Computed values

- (110)-oriented tetragonal Ru4Sc3V surface in P4/mmm, 8.8 Å thick film: DFT-r2SCAN surface energy σ 2.2 J m-2
- ScAg2Sb in P4/mmm, neutral Sb vacancy, 32-atom cell: r2SCAN-L mean density of states in a window of roughly ±0.4 eV centred on EF 0.421 states/eV per atom
- cubic Fe3Mn5Nb8 in Pm-3m: DFT-r2SCAN net spin moment 0.2 μB per atom
- (100)-oriented monoclinic Co2Fe8Si surface in C2/m, 6.9 Å thick film: DFT-PBEsol mean nearest-neighbour distance 2.374 Å, distance between the top and bottom atomic planes of the slab 5.951 Å, shortest interatomic distance 2.324 Å
- rhombohedral Al3As4Cd4GaS4 in R3m: DFT-HSE06 cell volume per atom 24 Å³/atom
- EuRu2As2 in I4/mmm, (101) surface, 11.6 Å film: DFT-PBEsol net spin moment 1.4 μB per atom
- (110)-oriented orthorhombic B2TiW surface in Amm2, 6.6 Å thick film: MS-B86bl work function 4.2 eV
- tetragonal Ag2NiZn5 in I4/mmm, neutral Zn vacancy defect (13-fold site), calculated in a cell of 32 atoms: DFT-r2SCAN average nearest-neighbor outward relaxation at the defect site -0.196 Å, greatest distance moved by any host atom 2.218 Å
- (10-10)-oriented hexagonal SnYbZn surface in P6_3mc, 8.0 Å thick film: DFT-HSE06 work function 4.3 eV
- rhombohedral Hf3N7Ti4 in R3m, substitutional O impurity at the N site (site 1 of 7), x_O = 14.3%: DFT-r2SCAN lattice parameter a 3.085 Å, c-axis lattice parameter 53.25 Å, average distance from the impurity site to the 6 nearest atoms 2.263 Å, relative variation of the volume per atom 0.209 %
- tetragonal CaIn12La3 in P4/mmm: DFT-PBEsol lattice parameter a 4.695 Å, c-axis lattice parameter 18.73 Å
- monoclinic BiFO2Pb in P2_1/m: SevenNet-l3i5 (machine-learned potential) formation energy -1.6 eV atom⁻¹
- rhombohedral Al6GaSb7 in R3m: DFT-HSE06 computed largest spacing between adjacent energy levels near the Fermi level 1.398 eV, computed ε(lowest unoccupied) − ε(highest occupied) 1.398 eV
- (11-20)-oriented hexagonal Co2GeMn2Si surface in P-6m2, 4.0 Å thick film: DFT-PBEsol surface energy σ 2.1 J m-2
- Pd3C in R-3c: DFT-PBEsol formation energy 0.1 eV atom⁻¹
- orthorhombic Cu2GaY2 in Cmmm: DFT-PBEsol K0 80 GPa